According to r²SCAN+rVV10, a neutral Si atom on C's site in H-terminated C(001)-2×1 diamond (surface supercell of 1.01 nm²) (remark: this method missed its lab check) has an E(top layer) − E(layer 9) of -3.16 eV, a ΔE(9→2), negative when favorable of -2.08 eV, an E(layer 3, between dimer rows) − E(layer 9) of -1.89 eV, an energy change on moving the atom from the ninth to the third layer, beneath a dimer row of 0.23 eV, a segregation energy to the 4th atomic layer from the 9th, between the dimer rows (negative = energetically favored) of -1.07 eV and an E_seg, 9th → 4th layer, under a dimer row (negative if favorable) of 0.79 eV.
At the RPBE//r²SCAN+rVV10 level, a neutral N atom on Si's site in 2×1-reconstructed clean Si(001) surface at +3.0% biaxial in-plane strain (surface supercell of 2.51 nm²) (remark: r2SCAN+rVV10 missed its lab check; a bare dimer is flat rather than buckled in some state; a structure isn't fully relaxed; includes a rearrangement of the surface; on this stretched face a flat dimer may be lower) shows an E(top layer) − E(layer 9) of -2.31 eV, a segregation energy to the 4th atomic layer from the 9th, between the dimer rows (negative = energetically favored) of -0.01 eV and an E_seg, 9th → 4th layer, under a dimer row (negative if favorable) of -1.88 eV.
At the rev-vdW-DF2//r²SCAN+rVV10 level, a neutral Te atom on Ge's site in Ge(001)-2x1:H (surface supercell of 1.28 nm²) (remark: r2SCAN+rVV10 missed its lab check; includes a rearrangement of the surface; other bonds change too) shows an E(top layer) − E(layer 9) of -0.73 eV.